Calculated properties

1. InGaZnO4 in the amorphous phase, Ga atom (neighbours O at 1.85, 1.85 and 1.90 Å; H at 1.60 Å; nearest metal Zn at 3.05 Å; 1.6 Å from the defect) at an O vacancy holding one H (charge +1; as H on metal; the missing O was bonded to 1 Ga and 2 Zn; nearest metals Ga at 1.7 Å, Zn at 2.2 Å, Zn at 2.3 Å, Ga at 3.2 Å and Ga at 3.4 Å): LAK on r²SCAN geometries (remark: such values missed their lab check; a learned potential made the glass) ⁷¹Ga NMR quadrupolar coupling parameter C_Q -12.7 MHz, quadrupolar asymmetry 0.58